Formula	Symmetry	System	Method	Remark	Result
face-centered cubic Rh	-	vacancy-mediated Nb diffusion on the Rh sublattice, path: the lowest for long-range travel	RPBE	-	E_mig 1.74 eV
N on O's site in a stack of amorphous Al₂O₃ between Mo(110) electrodes with 6.2 more O per nm²	-	interface 1, a-Al₂O₃ side, 9.0 Å from the electrode's surface plane, site bonded to 3 Al, 8.9×10¹³ /cm²	r2SCAN	one site in one model; a lone defect's would differ; not checked against measurements	defect formation energy, EF set by the metal electrode, μ from the total energies of the N₂ and O₂ molecules 3.92 eV
RuO₄ on Ru(0001) with 5.9 preadsorbed NH per nm²	-	A = 1.02 nm²	r2SCAN+rVV10//rev-vdW-DF2	the same calculation in rev-vdW-DF2 missed its lab check on clean surfaces; an adsorbed state may be short-lived	chemisorption or physisorption energy (negative if bound) -4.76 eV
first transition state for cleavage of the Si–O bond in the SiO₂ cluster model Si(OH)₃-OSiH₃ by HF₂⁻ in aqueous solution	-	2 further explicit waters, etchant at 1 mol/L, associative path; at this point: Si-F forms	ωB97M-V/SMD//B3LYP-D4	-	Wiberg bond index of the Si–O bond to the leaving group 0.64; IAO atomic charge at the Si centre 1.91 e; partial charge on the leaving oxygen from intrinsic atomic orbital analysis -1.03 e; Wiberg bond order (WBO) of the forming silicon–fluorine bond 0.24
two-atom system of uncharged Li and Ti in free space	-	lowest electronic state found, relative to the separated-atom limit	scalar-relativistic ωB97M-V	not checked against measurements	interaction potential at an internuclear distance of 0.3 Å 688.5 eV; interaction potential at an internuclear distance of 0.35 Å 474.4 eV; interaction potential at an internuclear distance of 0.4 Å 337.0 eV; interaction potential at an internuclear distance of 0.45 Å 246.9 eV; interaction potential at an internuclear distance of 0.5 Å 186.5 eV; interaction potential at an internuclear distance of 0.6 Å 113.8 eV
CuAu-I ordered In₀.₅Ga₀.₅As	P-4m2	Ge diffusing interstitially, an ordered alloy, path: the lowest for long-range travel within one plane, charge +2	PBEsol	a rival form or path lies close; not checked against measurements	lowest principal value of the migration dipole tensor, P_saddle − ⟨P_ground⟩ with the ground state averaged over its orientations (positive when it dilates the lattice) -4.1 eV; middle principal value of the elastic dipole difference between the transition state and the orientational average of the ground state, positive for expansion -1.6 eV; maximum eigenvalue of the elastic dipole difference P_saddle − ⟨Pgs⟩, with ⟨ ⟩ the average over orientations (positive = expansive) 7.0 eV
Ge(110), with one H on each top Ge atom	-	etch step (*Ge)(*GeH)2GeH + HF(g) + NH3(g) → (*Ge)(*GeH)2GeF + H2(g) + NH3(g) (HF replacing H, with NH3 as the proton's relay), 1.36 nm² cell	r2SCAN+rVV10	its k-points omit Γ, so the gap may be too wide	lowest unoccupied eigenvalue of the reacted slab, referenced to the vacuum level, with no gas-phase products present -3.05 eV
amorphous gallium-zinc oxide (1:5 Ga:Zn)	-	Zn atom (bonded to 4 O; 3.54 Å from the defect) at an O vacancy (charge +2; the missing O was bonded to 4 Zn; nearest metals Zn at 2.1 Å, Zn at 2.3 Å, Zn at 2.3 Å, Zn at 2.4 Å and Zn at 2.9 Å)	r2SCAN	such values missed their lab check; a learned potential made the glass; the sign means little, as η is near 1	QCC C_Q for Zn-67 -26.5 MHz; quadrupolar asymmetry parameter ηQ 0.91